* unpassivated, adsorbate-free Ge(001) surface, 2×1, reaction AlCl3(g) → AlCl2* + Cl* (dissociative adsorption; the two halves go to the two atoms of one dimer) at whichever two nearby dimer atoms give the lowest path (bare Ge and bare Ge), 2.56 nm² cell: r2SCAN+rVV10 (remark: the saddle may be that of another motion) d(Al–Ge) at the TS (bond formed) 2.41 angstrom, d(Cl–Ge) at the TS (bond formed) 2.20 angstrom, TS bond length of the Al–Cl bond that is cleaved 4.17 angstrom, lower limit of the transition-state imaginary frequency 17 cm⁻¹